Simulation summary

AgPd₂Zn (Fm3̄m), initial space group: Fm-3m by DFT (LDA) -> E_form -0.30 eV atom⁻¹
Sc₂CuInO₅ (P3m1) by DFT-PBEsol (remark: doubtful: it includes the strain energy of another functional's geometry) -> E_form -2.34 eV atom⁻¹
Sb₄Se₂S₃ (C2/c) by r²SCAN+rVV10 (remark: doubtful: it includes the strain energy of another functional's geometry) -> E_form -0.19 eV atom⁻¹
In2B2N3As (Imm2) by RPA@r²SCAN -> E_form 0.13 eV atom⁻¹
Ag4CuCl5 (R3m) by DFT-HSE06 -> E_form -0.60 eV atom⁻¹
C14H10N4O4 (P-1) by DFT (LDA) (remark: doubtful: it includes the strain energy of another functional's geometry) -> E_form -0.29 eV atom⁻¹
SrPdSb₂O₆ (R3) by DFT-HSE06 (remark: doubtful: it includes the strain energy of another functional's geometry) -> E_form -1.17 eV atom⁻¹
FePdPtAu₅ (Pmm2) by MS-PBEl (remark: not the ground state; doubtful: it includes the strain energy of another functional's geometry) -> E_form 0.00 eV atom⁻¹
Cu₂Ge₃ (P6₃/mmc) by DFT-r2SCAN -> E_form 0.18 eV atom⁻¹
La₂NiPtGa₄Al₈ (I4/mmm) by r²SCAN+rVV10 -> E_form -0.69 eV atom⁻¹
Ba₂ZrTiN₄ (P4mm) by PET-MAD-S 1.6 (machine-learned potential) -> E_form -1.59 eV atom⁻¹
HfVSi (P6̄2m) by DFT-PBEsol -> E_form -0.68 eV atom⁻¹
Ta₄ReS₁₀ (Cm) by DFT-PBEsol (remark: doubtful: it includes the strain energy of another functional's geometry) -> E_form -1.13 eV atom⁻¹
SnZn₅S₂Se₄ (C2/m) by PET-MAD-S 1.6 (machine-learned potential) -> E_form -0.57 eV atom⁻¹
AlB3P4 (R3m) by DFT-PBEsol -> E_form -0.26 eV atom⁻¹
W5Ag3 (Cmm2) by PET-OMat-S (machine-learned potential) -> E_form 0.34 eV atom⁻¹
TaSn2 (P6222) by PET-OMAD-S (machine-learned potential) -> E_form 0.01 eV atom⁻¹
Heusler Mn₂VAl by DFT (LDA) -> E_form -0.30 eV atom⁻¹
palladium silicide (Pd₂Si) (P6₃/mmc) by SCAN (remark: doubtful: it includes the strain energy of another functional's geometry) -> E_form -0.55 eV atom⁻¹ [experiment: Pd2Si (P-62m): formation enthalpy -240 kJ/mol (298 K)]
Nb₈Ta₃AlMo₄ (Pm3̄m) by MACE-MPA-0 (machine-learned potential) -> E_form -0.07 eV atom⁻¹
Mn₄Hg₂SeTe₅ (Cm) by DFT-PBEsol -> E_form 0.00 eV atom⁻¹
AgSb₂Br₁₂ (P1̄) by r²SCAN+D3(BJ)-ATM+SOC (remark: doubtful: it includes the strain energy of another functional's geometry) -> E_form -0.61 eV atom⁻¹
PtCu₂Te₆ (P3̄1m) by SevenNet-0 (machine-learned potential) -> E_form -0.18 eV atom⁻¹
Y₄CuO₇ (C2/m) by MACE-MPA-0 (machine-learned potential) -> E_form -3.14 eV atom⁻¹